In in place of one Ti atom 0.8 Å below the Si/Ti-terminated TiSi(210) surface, axes b < c < a, In relaxes off the site by BEEF-vdW on rescaled rev-vdW-DF2 geometries (remark: the same calculation in rev-vdW-DF2 missed its lab check on pure metals) → substitution energy (In taken from gaseous InH3 minus 3/2 H2, Ti returned to solid Ti) 0.21 eV, segregation energy (from the like site 5.1 Å deep, negative if this site is favored) -1.92 eV